Simulation summary

## hexagonal BaSr₂Au₆(101̄0) surface (space group P6/mmm), 14.2 Å slab
DFT-PBEsol results
computed bandgap energy: 0.00 eV

## orthorhombic ordered HfTi₂Si₀.₅Ge₀.₅O₈ (space group Immm)
SevenNet-0 (machine-learned potential) results
formation energy per atom: -2.91 eV/atom

## 1T-PtS2 (space group P-3m1), Hf substituting for Pt, 1 in 9
evGW0@PBEsol results
computed largest spacing between adjacent energy levels near the Fermi level: 1.527 eV
computed electronic gap between occupied and empty levels: 1.527 eV
measured: undoped PtS2 (P-3m1): band gap 0.95 eV (layer-type structure)

## monoclinic MgCd₂Te₃(010) surface (space group Cc), 13.7 Å slab
PET-MAD-S 1.6 (machine-learned potential) results
surface energy per unit area: 0.34 J/m2